Computed values

At the r2SCAN+rVV10 level, Cs6K3GaSb4 in #194 shows an electron band mass of 0.61 m₀.
According to r2SCAN+rVV10, C6H8ClN3O5 in #2 has an electron band mass of 9.20 m₀.
According to r2SCAN+rVV10, NaMgSb in #129 has an electron band mass of 0.45 m₀.
At the r²SCAN level, K2Sr(SeO4)2 in R-3m shows an electron band mass of 0.56 m₀.
At the r²SCAN level, Na2RhH5 in #62 shows an electron band mass of 0.84 m₀.
At the r²SCAN level, Bi8Ti4O21 in C2 shows an electron band mass of 4.50 m₀.
At the r²SCAN level, CoCr2Se3S in Cm shows an electron band mass of 7.00 m₀.
According to r2SCAN+rVV10, Na2AgBi in #63 has an electron band mass of 0.23 m₀.
According to r2SCAN+rVV10, NaInI4 (sodium tetraiodoindate) in #14 has an electron band mass of 1.40 m₀.
According to r2SCAN+rVV10, Sr2CdAsP in #36 has an electron band mass of 0.18 m₀.
At the r2SCAN+U level, RhMoO4 in #109 shows an electron band mass of 1.70 m₀.
According to r2SCAN+U, InCr(BF4)F2 in #1 has an electron band mass of 2.80 m₀.
At the r2SCAN+U level, Y2MgCoO6 in #148 shows an electron band mass of 11.00 m₀.
At the r²SCAN level, rhombohedral cesium lead fluoride shows an electron band mass of 0.98 m₀.
At the r2SCAN+rVV10 level, AcPaS4 in #123 shows an electron band mass of 2.30 m₀.
According to r2SCAN+rVV10, C10H10N2NaO4ReS2 in P-1 has an electron band mass of 9.50 m₀.
At the r2SCAN+rVV10 level, Rb2CdPH in #11 shows an electron band mass of 0.41 m₀.
At the r²SCAN level, Nb2O3 (niobium(III) oxide) in #148 shows an electron band mass of 5.30 m₀.
At the r2SCAN+rVV10 level, TaP4S4Cl5 in #2 shows an electron band mass of 25.00 m₀.
At the r2SCAN+U+rVV10 level, Rb3LiCr2Br9 in #164 shows an electron band mass of 0.57 m₀.
At the r2SCAN+U level, CoScO3 in #62 shows an electron band mass of 1.80 m₀.
At the r2SCAN+rVV10 level, C9H12N2O5 in #4 shows an electron band mass of 4.10 m₀.
At the r²SCAN level, AgInGeS4 in #82 shows an electron band mass of 0.27 m₀.
At the r²SCAN level, ErPdSb in #216 shows an electron band mass of 0.54 m₀.
According to r2SCAN+rVV10, CuOsBr6 in #12 has an electron band mass of 4.40 m₀.
At the r2SCAN+rVV10 level, C14H15N3O4 in P-1 shows an electron band mass of 2.10 m₀.
According to r2SCAN+U, BiMg2CrO6 in #63 has an electron band mass of 2.50 m₀.
At the r2SCAN+rVV10 level, CaOsBr6 in C2/m shows an electron band mass of 11.00 m₀.
According to r2SCAN+rVV10, K4Re2OCl10 in #139 has an electron band mass of 21.00 m₀.
At the r²SCAN level, NaTlF4 in P4/mmm shows an electron band mass of 0.50 m₀.
According to r²SCAN, InCm2SbO7 in #74 has an electron band mass of 0.33 m₀.
At the r2SCAN+rVV10 level, Bi2SbS4Cl in #12 shows an electron band mass of 0.17 m₀.